DFT results

Q: What does HSE06 hybrid DFT give for the intermetallic Ti2Ni3Cu3(10-10) surface (No. 155) (thickness t = 3.9 Å) (remark: doubtful: it includes the strain energy of another functional's geometry)?
A: The surface energy per unit area is 2.0 J/m2.

Task: estimate the r2SCAN meta-GGA result for the intermetallic Pd8AuSn6(10-11) surface (No. 148) (thickness t = 12.4 Å) (remark: doubtful: it includes the strain energy of another functional's geometry).
Answer: surface energy per unit area 1.1 J/m2

Task: estimate the GGA-PBEsol result for the intermetallic Co2NiAg(1 0 0) surface (No. 139) (thickness t = 7.1 Å).
Answer: surface energy per unit area 2.0 J/m2

Task: estimate the HSE06 hybrid DFT result for the (1 0 0) facet of Pd7InSb2 (palladium indium antimonide) (No. 139) (thickness t = 8.0 Å) (remark: doubtful: it includes the strain energy of another functional's geometry).
Answer: surface energy per unit area 1.1 J/m2